Q: What does the study of a defect (r²SCAN, against HSE06's band edges) give for Co<sub>Ge</sub> in Bi<sub>2</sub>Ge<sub>3</sub>O<sub>9</sub> (P6<sub>3</sub>/m, No. 176)?
A: The defect's formation energy in mid-gap, under the growth that favours it is 1.00 eV and the defect's formation energy in mid-gap on its cheapest site, under the growth that favours it is 1.00 eV.

Q: What does the study of a defect (r²SCAN, against HSE06's band edges) give for B<sub>Ga</sub> in ordered AgGaSe<sub>1.5</sub>S<sub>0.5</sub> (C2, No. 5)?
A: The defect's formation energy in mid-gap, under the growth that favours it is 0.79 eV.

Q: What does the study of a defect (r²SCAN+rVV10, against HSE06's band edges) give for Mn<sub>Sn</sub> in ordered CdSnSb<sub>0.5</sub>As<sub>1.5</sub> (C2, No. 5)?
A: The defect's formation energy in mid-gap, under the growth that favours it is 1.39 eV and the defect's formation energy in mid-gap on its cheapest site, under the growth that favours it is 1.39 eV.

Task: estimate the the study of a defect (r²SCAN, against HSE06's band edges, with one trapped carrier's self-interaction removed) result for O<sub>S</sub> in ordered Mg<sub>0.75</sub>Hg<sub>0.25</sub>S (P-43m, No. 215).
Answer: defect's formation energy in mid-gap, under the growth that favours it 1.24 eV

Task: estimate the the study of a defect (r²SCAN+rVV10, against HSE06's band edges, with one trapped carrier's self-interaction removed) result for Tl on Cd's site in Mg2Cd3TeS4 (I-4m2).
Answer: defect's formation energy in mid-gap, under the growth that favours it 0.83 eV and defect's formation energy in mid-gap on its cheapest site, under the growth that favours it 0.83 eV

Task: estimate the the study of a defect (r²SCAN, against HSE06's band edges, with one trapped carrier's self-interaction removed) result for H<sub>i</sub> in O<sub>4</sub>TiZn<sub>2</sub> (Imma, No. 74).
Answer: defect's formation energy in mid-gap, under the growth that favours it 0.39 eV

Q: What does the study of a defect (r²SCAN, against HSE06's band edges, with one trapped carrier's self-interaction removed) give for Sc on Ti's site in Ti2Sn3O10 (Cmm2)?
A: The defect's formation energy in mid-gap, under the growth that favours it is 0.43 eV.

Task: estimate the the study of a defect (r²SCAN, against HSE06's band edges) result for C<sub>P</sub> in GaPSZn (R3m, No. 160).
Answer: defect's formation energy in mid-gap, under the growth that favours it 1.23 eV

Task: estimate the the study of a defect (r²SCAN, against HSE06's band edges) result for Ni<sub>Al</sub> in ordered Ga<sub>0.75</sub>Al<sub>0.25</sub>N (Cm, No. 8).
Answer: defect's formation energy in mid-gap, under the growth that favours it 3.39 eV

Q: What does the study of a defect (r²SCAN+rVV10, against HSE06's band edges) give for H<sub>i</sub> in rorisite (CaClF)?
A: The defect's formation energy in mid-gap, under the growth that favours it is 2.53 eV.

Task: estimate the the study of a defect (r²SCAN, against HSE06's band edges) result for Al<sub>i</sub> in MgN<sub>4</sub>Ta<sub>2</sub> (Cmcm, No. 63).
Answer: defect's formation energy in mid-gap, under the growth that favours it 0.34 eV and interstitial's formation energy in mid-gap, from its element -2.28 eV

Task: estimate the the study of a defect (r²SCAN, against HSE06's band edges) result for Ge<sub>Sc</sub> in S<sub>3</sub>Sc<sub>2</sub> (Fddd, No. 70).
Answer: defect's formation energy in mid-gap, under the growth that favours it 1.09 eV

Task: estimate the the study of a defect (r²SCAN, against HSE06's band edges, with one trapped carrier's self-interaction removed) result for Zn<sub>In</sub> in calcite-type BInO<sub>3</sub> (R-3c, No. 167).
Answer: defect's formation energy in mid-gap, under the growth that favours it 0.86 eV

Task: estimate the the study of a defect (r²SCAN, against HSE06's band edges, with one trapped carrier's self-interaction removed) result for Sb<sub>i</sub> in Al<sub>5</sub>C<sub>3</sub>N (P6<sub>3</sub>/mmc, No. 194).
Answer: defect's formation energy in mid-gap, under the growth that favours it 7.89 eV and interstitial's formation energy in mid-gap, from its element 7.74 eV

Q: What does the study of a defect (r²SCAN, against HSE06's band edges) give for Ru<sub>Ta</sub> in AgCa<sub>2</sub>O<sub>6</sub>Ta (P2<sub>1</sub>/m, No. 11)?
A: The defect's formation energy in mid-gap, under the growth that favours it is -0.54 eV.

Task: estimate the the study of a defect (r²SCAN+rVV10, against HSE06's band edges) result for Cr<sub>Ge</sub> in Ag<sub>2</sub>GeTe<sub>4</sub>Zn (I-4, No. 82).
Answer: defect's formation energy in mid-gap, under the growth that favours it 1.42 eV

Task: estimate the the study of a defect (r²SCAN+rVV10, against HSE06's band edges) result for interstitial Cu in CdSnAsP (I212121).
Answer: defect's formation energy in mid-gap, under the growth that favours it 0.86 eV and interstitial's formation energy in mid-gap, from its element 0.84 eV

Task: estimate the the study of a defect (r²SCAN, against HSE06's band edges) result for Zn<sub>i</sub> in cubic N<sub>4</sub>Zr<sub>3</sub>.
Answer: defect's formation energy in mid-gap, under the growth that favours it 5.70 eV and interstitial's formation energy in mid-gap, from its element 5.36 eV

Task: estimate the the study of a defect (r²SCAN, against HSE06's band edges) result for interstitial B in TbCuW2O8 (P-1).
Answer: defect's formation energy in mid-gap, under the growth that favours it 4.07 eV and interstitial's formation energy in mid-gap, from its element -0.17 eV

Task: estimate the the study of a defect (r²SCAN, against HSE06's band edges) result for interstitial H in Cu2MoO4 (Fddd).
Answer: defect's formation energy in mid-gap, under the growth that favours it 1.42 eV

Q: What does the study of a defect (r²SCAN, against HSE06's band edges) give for F<sub>i</sub> in Ag<sub>2</sub>AlBS<sub>4</sub> (I-4, No. 82)?
A: The defect's formation energy in mid-gap, under the growth that favours it is 1.38 eV and the interstitial's formation energy in mid-gap, from its element is -2.72 eV.

Q: What does the study of a defect (r²SCAN, against HSE06's band edges, with one trapped carrier's self-interaction removed) give for Sb<sub>Se</sub> in Be<sub>2</sub>CdSe<sub>3</sub> (Fdd2, No. 43)?
A: The defect's formation energy in mid-gap, under the growth that favours it is 1.28 eV and the defect's formation energy in mid-gap on its cheapest site, under the growth that favours it is 1.28 eV.

Task: estimate the the study of a defect (r²SCAN, against HSE06's band edges) result for La<sub>Sr</sub> in Ga<sub>6</sub>O<sub>14</sub>Sr<sub>5</sub> (P2<sub>1</sub>/c, No. 14).
Answer: defect's formation energy in mid-gap, under the growth that favours it -0.85 eV

Task: estimate the the study of a defect (r²SCAN, against HSE06's band edges, with one trapped carrier's self-interaction removed) result for Li<sub>Sn</sub> in Al<sub>4</sub>O<sub>7</sub>Sn (Pmn2<sub>1</sub>, No. 31).
Answer: defect's formation energy in mid-gap, under the growth that favours it 1.08 eV

Task: estimate the the study of a defect (r²SCAN+rVV10, against HSE06's band edges) result for interstitial F in PtS2 (P-3m1).
Answer: defect's formation energy in mid-gap, under the growth that favours it 1.82 eV and interstitial's formation energy in mid-gap, from its element -0.42 eV

Task: estimate the the study of a defect (r²SCAN, against HSE06's band edges) result for Ta<sub>Mo</sub> in ordered W<sub>0.5</sub>Mo<sub>0.5</sub>O<sub>3</sub> (Amm2, No. 38).
Answer: defect's formation energy in mid-gap, under the growth that favours it 1.49 eV

Q: What does the study of a defect (r²SCAN, against HSE06's band edges) give for N<sub>i</sub> in ordered CdSe<sub>0.75</sub>S<sub>0.25</sub> (Pmn2<sub>1</sub>, No. 31)?
A: The defect's formation energy in mid-gap, under the growth that favours it is 4.04 eV and the interstitial's formation energy in mid-gap, from its element is 3.01 eV.

Task: estimate the the study of a defect (r²SCAN, against HSE06's band edges) result for Cu on Mg's site in MgZnO2 (P3m1).
Answer: defect's formation energy in mid-gap, under the growth that favours it 0.72 eV

Q: What does the study of a defect (r²SCAN, against HSE06's band edges) give for interstitial Cu in Ca4GeN4 (P21/c)?
A: The defect's formation energy in mid-gap, under the growth that favours it is 1.52 eV and the interstitial's formation energy in mid-gap, from its element is 1.52 eV.

Q: What does the study of a defect (r²SCAN+rVV10, against HSE06's band edges) give for Hg<sub>i</sub> in Cd<sub>2</sub>MgTe<sub>3</sub> (Cc, No. 9)?
A: The defect's formation energy in mid-gap, under the growth that favours it is 1.34 eV and the interstitial's formation energy in mid-gap, from its element is 1.34 eV.

Task: estimate the the study of a defect (r²SCAN+rVV10, against HSE06's band edges) result for Na on Cd's site in CdBe4Te5 (I-4m2).
Answer: defect's formation energy in mid-gap, under the growth that favours it -0.06 eV and defect's formation energy in mid-gap on its cheapest site, under the growth that favours it -0.06 eV

Q: What does the study of a defect (r²SCAN, against HSE06's band edges) give for Cu<sub>i</sub> in chalcopyrite As<sub>2</sub>CdGe (I-42d, No. 122)?
A: The defect's formation energy in mid-gap, under the growth that favours it is 0.95 eV and the interstitial's formation energy in mid-gap, from its element is 0.95 eV.